Calculated properties

1. NaGaSiO4 (I-4): r2SCAN meta-GGA volume 13.5 Å³ per atom
2. intermetallic VNi2 (Cmcm): BLYP calculated band gap 0.00 eV